First-principles data

Q: What does DFT-HSE06 give for the (100) surface plane of Mn1 Nb2 Si2 (P4/mbm, no. 127) (6.3 Å thick film) (remark: not the ground state)?
A: The density of states within about 0.2 eV of the Fermi energy is 0.429 states/eV per atom, the spin polarization ratio near the Fermi energy is -29.79 % and the max. atomic spin moment m_s is 4.108 μB.

Q: What does DFT (LDA) give for Ni substituting for Au in Pd2AuIn (P4/mmm) (1 in 8) (remark: doubtful: it includes the strain energy of another functional's geometry)?
A: The substitution energy is 0.66 eV.

Task: estimate the HISS result for Cd1 Hg2 Mg1 S4 (I-42m, no. 121).
Answer: theoretical largest eigenvalue gap in the neighborhood of the Fermi level 2.137 eV and theoretical highest occupied to lowest unoccupied eigenvalue gap 2.137 eV

Q: What does DFT-HSE06 give for the (001) surface of SrLaSi3 (Cmcm) (14.1 Å film) (remark: doubtful: it includes the strain energy of another functional's geometry)?
A: The specific surface energy is 0.62 J/m^2.

Task: estimate the DFT-r2SCAN result for a (100)-oriented slab of Cr1 Rh8 (t_film ≈ 8 Å, surface ∥ parent {110}_cubic).
Answer: density of states within about 0.2 eV of the Fermi energy 1.158 states/eV per atom

Q: What does DFT-PBEsol give for iron substituting for silicon in Cr3Si (trichromium silicide) (Pm-3n, no. 223) (25% Fe-doped)?
A: The density of states within about 0.4 eV of the Fermi energy is 0.853 states/eV per atom, the spin polarization ratio near the Fermi energy is 1.23 %, the net magnetic moment of the simulation cell (spin only) is 1.896 μB and the max. atomic spin moment m_s is 1.395 μB.

Q: What does HLE17 give for ordered GeS0.5Se1.5 (Cm, no. 8)?
A: The theoretical largest eigenvalue gap in the neighborhood of the Fermi level is 1.536 eV and the theoretical highest occupied to lowest unoccupied eigenvalue gap is 1.536 eV.

Task: estimate the r2SCAN+SOC result for the (0001) surface plane of Au2 Bi3 (P6_3/mmc, no. 194) (6.7 Å thick film).
Answer: workfunction 4.31 eV